Q: What does r2SCAN+D3(BJ) give for Hf₂ZrS₄Te₂ in P3m1?
A: The heat of formation is -1.6 eV per atom.